AgRhGeS4 [Imma, #74], electrons by HSE06 + spin-orbit coupling => highest power factor over relaxation time (300 K) 12 ×10¹⁰ W/(m K² s), highest power factor over relaxation time (600 K) 39 ×10¹⁰ W/(m K² s), highest power factor over relaxation time (900 K) 64 ×10¹⁰ W/(m K² s)